CaZn<sub>2</sub>F<sub>6</sub> in C2/m, monoclinic was studied in HSE06 hybrid DFT, where its calculated min. direct gap equals 7.39 eV and its calculated band gap with SOC equals 6.88 eV.

Within HSE06 hybrid DFT, C5H7NO in P21/c is found to have a calculated min. direct gap of 4.37 eV and a calculated band gap with SOC of 4.37 eV.